{"compound": "Co3Ag2Cu3", "space_group": "Cm", "system": "neutral Cu vacancy (next to 3 Ag, 5 Co and 4 Cu), 24-atom cell, from the pure elements", "method": "MACE-MPA-0 (machine-learned potential)", "defect formation energy [eV]": 1.02}
{"compound": "Sc3ZrO", "space_group": "Pm-3m, cubic", "system": "neutral Sc on the Zr site, 35 atoms per supercell, pure elements as reference", "method": "r2SCAN meta-GGA", "defect formation energy [eV]": -0.18}
{"compound": "Li2BaNb2O7", "space_group": "I4/mmm, tetragonal", "system": "neutral Li on the Nb site, 24 atoms per supercell, pure elements as reference", "method": "WC", "remark": "doubtful: it includes the strain energy of another functional's geometry", "defect formation energy [eV]": 11.44}
{"compound": "CdHg2Te3", "space_group": "P3m1", "system": "neutral Cd vacancy (site 1 of 2), 36-atom cell, from the pure elements", "method": "r2SCAN meta-GGA", "remark": "doubtful", "defect formation energy [eV]": 2.48}
{"compound": "Cd3Zn2S2Te3", "space_group": "Cm", "system": "neutral H interstitial, 30-atom cell, from the pure elements", "method": "HSE06 hybrid DFT", "remark": "doubtful: it includes the strain energy of another functional's geometry", "defect formation energy [eV]": 1.37}
{"compound": "Ti6Ga2N", "space_group": "P4/mmm, tetragonal", "system": "neutral N vacancy, 36 atoms per supercell, pure elements as reference", "method": "r2SCAN-L", "remark": "doubtful: it includes the strain energy of another functional's geometry", "defect formation energy [eV]": 3.86}
{"compound": "Sn5Ge6C", "space_group": "Cm, monoclinic", "system": "neutral native C interstitial, 36 atoms per supercell, pure elements as reference", "method": "r2SCAN+D3(BJ)-ATM", "remark": "doubtful: it includes the strain energy of another functional's geometry", "defect formation energy [eV]": 1.16}
{"compound": "Ga4N2AsSb", "space_group": "P-4m2, tetragonal", "system": "neutral Ga on the As site, 32 atoms per supercell, pure elements as reference", "method": "DFT (PBEsol)", "defect formation energy [eV]": 1.06}
{"compound": "Ti10PdSb5", "space_group": "C2, monoclinic", "system": "neutral Sb vacancy (next to 10 Ti), 32 atoms per supercell, pure elements as reference", "method": "HSE06 hybrid DFT", "remark": "doubtful: it includes the strain energy of another functional's geometry", "defect formation energy [eV]": 4.57}
{"compound": "ordered In0.75Ga0.25P", "space_group": "I-42m, tetragonal", "system": "neutral Ga on the In site (site 1 of 2), 32 atoms per supercell, pure elements as reference", "method": "SevenNet-0 (machine-learned potential)", "defect formation energy [eV]": -0.26}
{"compound": "Ba2CaCr2O6", "space_group": "I4/mmm", "system": "neutral Cr vacancy, 44-atom cell, from the pure elements", "method": "r2SCAN+rVV10", "remark": "doubtful: it includes the strain energy of another functional's geometry", "defect formation energy [eV]": 3.27}
{"compound": "CaAg4P2", "space_group": "P42/mnm", "system": "neutral Ag-on-Ca antisite, 28-atom cell, from the pure elements", "method": "PET-MAD-S 1.6 (machine-learned potential)", "defect formation energy [eV]": 4.01}
{"compound": "Hf4InGeN2", "space_group": "P-6m2, hexagonal", "system": "neutral N vacancy, 32 atoms per supercell, pure elements as reference", "method": "DFT (PBEsol)", "defect formation energy [eV]": 4.39}
{"compound": "SnGe4Se4Te", "space_group": "Cm", "system": "neutral Te interstitial, 30-atom cell, from the pure elements", "method": "r2SCAN meta-GGA", "remark": "doubtful: it includes the strain energy of another functional's geometry", "defect formation energy [eV]": 2.73}
{"compound": "ZrTi2VN4", "space_group": "F222, orthorhombic", "system": "neutral Zr vacancy, 32 atoms per supercell, pure elements as reference", "method": "MACE-MPA-0 (machine-learned potential)", "defect formation energy [eV]": 3.66}
{"compound": "Y6VO12", "space_group": "R-3, rhombohedral", "system": "neutral Y vacancy, 38 atoms per supercell, pure elements as reference", "method": "r2SCAN meta-GGA", "remark": "doubtful", "defect formation energy [eV]": 13.42}